Calculations on an N atom (bonded to 2 C and Si, and to Hf of the surface) of intact adsorbed SiMe3(NMe2) on fluorinated m-HfO2(001) with 7.6 bridging F/nm² (surface coverage 0.95 nm⁻²) with PBEsol ΔSCF on r²SCAN+rVV10 geometries (remark: its lab check passed, but had no case like this; one of several forms of this termination; the surface is metastable, as it has a lower form) yield a core-level N 1s binding energy (from the vacuum level of the adsorbate-free surface, calibrated to one measured line) of 404.74 eV.
Calculations on an N atom (bonded to 2 C and Hf, and to Si of the surface) of intact adsorbed HfCp(NMe2)3 on silicon (100) surface in the 2×1 reconstruction with one fluorine atom bonded to each dimer atom (surface coverage 0.85 nm⁻²) with r²SCAN ΔSCF on r²SCAN+rVV10 geometries (remark: its lab check passed, but had no case like this; partly dissociated, with a bond stretched by over 18%; at best metastable, as a reacted form is lower) yield a core-level N 1s binding energy (from the vacuum level of the adsorbate-free surface, calibrated to one measured line) of 404.94 eV.
Calculations on an added N atom (bonded to 4 Al at 1.84 to 1.86 Å; 2.1 Å into the amorphous Al2O3 from the interface) at an O vacancy with 2 N in place of 2 O beside it (charge 0; 0.7 Å into the amorphous Al2O3 from the interface) in a stack of non-crystalline Al2O3 layer over a non-crystalline InGaZn4O7 underlayer with PBEsol ΔSCF on HSE06 geometries (remark: atoms' shifts narrowly missed their lab check; one small model of the interface; includes a wider rearrangement of the stack; atoms move off their sites) yield a core-level N 1s binding energy (on a scale that puts the mean O 1s line of the amorphous Al2O3 at 531 eV, calibrated to one measured line of each element) of 396.59 eV.
With r²SCAN ΔSCF on r²SCAN+rVV10 geometries, we obtain for a surface N atom (bonded to 2 Si, and to Si of the adsorbate; 0.2 Å below the adsorbate-free surface's top heavy atom; N-Si 1.76 Å, N-adsorbate Si 1.70 Å) beside reacted Si2H6 (split into SiH2 (on N and Si), H (on Si) and SiH3 (on N and Si)) on clean β-Si3N4(0001) surface (surface coverage 0.67 nm⁻²) (remark: its lab check passed, but had no case like this; the surface is metastable, as it has a lower form; other products may be lower) a core-level N 1s binding energy (from the vacuum level of the adsorbate-free surface, calibrated to one measured line) of 403.57 eV, a core-level N 1s binding-energy shift (relative to the substrate's own line) of 0.93 eV, an initial-state part of the N 1s shift (relative to the substrate's own line) of 0.90 eV and a final-state (screening) part of the N 1s shift (relative to the substrate's own line) of 0.03 eV.